{"formula": "Σ35 (513)[11-2] symmetric tilt grain boundary in fcc Cu", "case": "pulled along its normal at 0 K with the lateral lattice held, 40-site bicrystal 4.4 Å across at its narrowest with boundaries 12 Å apart, 450 eV cutoff, strain counted from the clean bicrystal's length, tension positive", "xc": "RPBE", "normal stress at 0% elongation [GPa]": -0.4, "normal stress at 3% elongation [GPa]": 3.7, "normal stress at 6% elongation [GPa]": 7.0, "normal stress at 9% elongation [GPa]": 9.6, "normal stress at 12% elongation [GPa]": 11.3, "normal stress at 15% elongation [GPa]": 12.4}